Simulation summary

When PbLa₂TeO₈ [P1̄] is calculated with r2SCAN, the density is 7.09 g/cm³, the energy above competing phases is 26 meV/atom and the cohesive energy is 5.24 eV/atom.
When Sc3Ta3Os8Sn2 [Pm-3m] is calculated with r²SCAN+rVV10, the bulk modulus is 252 GPa.